DFT results

Task: estimate the r²SCAN result for Li2CdIn (F-43m).
Answer: bulk modulus K 41 GPa

Q: What does HSE give for the lithium beryllium phosphide LiBeP (P4/nmm)?
A: The net magnetization is 0.00 μ_B/atom.

Task: estimate the r²SCAN result for Ag16Cd7RuSi8O32 (P1).
Answer: shear modulus G 12 GPa and Young's modulus of elasticity 35 GPa

Q: What does HSE give for the lanthanum tantalum nitride LaTaN3 (Cm)?
A: The calculated minimum direct band gap is 1.45 eV and the calculated band gap with SOC is 1.27 eV.

Task: estimate the r²SCAN result for Hf2CP (P6_3/mmc).
Answer: formation enthalpy -1.24 eV per atom

Q: What does r²SCAN give for a (02-21)-oriented surface of strontium zinc oxide SrZnO2 (P3_121)?
A: The surface energy γ is 1.06 J/m2.

Q: What does r²SCAN+rVV10 give for a (110)-oriented zincblende MgTe surface?
A: The electron affinity at the semilocal level is 3.03 eV and the ionization potential (semilocal DFT) is 6.12 eV.

Task: estimate the r²SCAN result for intermetallic Y3MnNi8 (R3m).
Answer: average energy of a set of vacancies 1.14 eV